Simulation summary

MgScBi (P4/nmm, no. 129) by GGA-PBEsol => incompressibility 47 GPa
Ti$_5$Ru$_3$Ga$_2$ (P3m1, no. 156) by PET-OMat-S (machine-learned potential) => incompressibility 135 GPa
NbRuCu4 (F-43m) by GGA-PBEsol => incompressibility 217 GPa
ytterbium dichloride (YbCl$_2$) (Pnnm, no. 58) by GGA-PBEsol => incompressibility 27 GPa
Li8WSe3O16 (P2) by PET-OMat-S (machine-learned potential) => incompressibility 73 GPa
Pt$_5$NiPd$_4$ (P4/mmm, no. 123) by PET-OMat-S (machine-learned potential) => incompressibility 205 GPa
GdNbS$_4$ (C2/c, no. 15) by SevenNet-l3i5 (machine-learned potential) => incompressibility 66 GPa
Zr2AlC MAX phase (P63/mmc) by HSE => incompressibility 135 GPa